HSE06 gives interstitial sodium in AlAs8Ga7 [F-43m, no. 216] (an ordered alloy) a minimum Na–Ga interatomic distance in charge state +1 of 2.63 Å.